hybrid DFT (HSE06) run on orthorhombic MgAcH5 [#63] finished: calculated bandgap = 2.71 eV
hybrid DFT (HSE06) run on orthorhombic PtCaO3 [#62] finished: calculated bandgap = 2.19 eV
r2SCAN+rVV10 run on Y2SiI2 [R-3m] finished: calculated bandgap = 0.25 eV
hybrid DFT (HSE06) run on orthorhombic PuCuKSe3 [#63] finished: calculated bandgap = 0.98 eV